Compound & Space group & Functional & Volume [Å^3/atom] \\
\hline
MgPd3In2 & P6/mmm & DFT-PBEsol & 19.6 \\